* tetragonal Au₈Ge (I4/mmm, tetragonal): PET-MAD-S 1.6 (machine-learned potential) lowest optical-branch frequency at the BZ center (negative for an imaginary mode) 39.05 1/cm
* tetragonal CdB₂O₄ (I4/m, tetragonal), [001] axis strained uniaxially by -2.4%: DD-RSH-CAM theoretical bandgap 6.2 eV